According to DFT-HSE06, a (0001)-oriented surface of In2Se (indium(I) selenide) (#194) (5.6 Å film) has a calculated band gap of 1.53 eV.
According to DFT-PBEsol, a (001)-oriented film of Ag8Cu (about 11 Å thick ({311} on the underlying cubic axes)) has a work function of 4.38 eV.
At the PBEsol+D3(BJ) level, a sheet of HBiSe2O6 (Cmc21) (1 layer) (remark: doubtful) shows an electron affinity of 2.89 eV.
According to DFT-r2SCAN, the point defect Cd_Zn in Cr4ZnC2P (#187) (1 in 4) (remark: doubtful: the cells may be in different spin or electronic states, so their differences needn't come from the stated change) has a substitution energy of -1.01 eV.
At the DFT-PBEsol level, CaZrO3 (calcium zirconate) (#63) shows an energy of formation of -3.33 eV per atom. As measured, CaZrO3 (Pnma) has a formation enthalpy of -1766.9 kJ/mol (298 K).
At the DFT-HSE06 level, the point defect Sb_P in K2P2O5F2 (#15) (1 in 8) shows a calculated widest gap near the Fermi level of 5.137 eV and a calculated gap between filled and empty levels of 5.137 eV.
At the DFT-HSE06 level, the (101) surface of MgIn2Po4 (I-42m) (11.4 Å film) shows an ionization potential of 5.32 eV.
According to r2SCAN+SOC, the (001) surface of La3IrPt (C2/m) (9.4 Å film) has a work function of 2.59 eV.
According to HISS, AgBiSb2Te4 (I4/mmm) has a volume of 30.0 Å³ per atom.
At the MACE-MPA-0+D3(BJ) (machine-learned potential) level, the point defect Va_Se^{×} (site 3 of 4) in Hf3Zr2S6Se4 (#156) (45-atom cell, from the pure elements) shows a defect formation energy of 2.49 eV.
At the DFT-HSE06 level, the (001) ZrBi surface (#129) (18.8 Å film) shows a work function of 4.45 eV.
According to DFT-r2SCAN, the point defect Nb_Ta in Ti3TaRu2 (#123) (1 in 4) has a density of states within about 0.4 eV of the Fermi level of 0.614 states/eV per atom.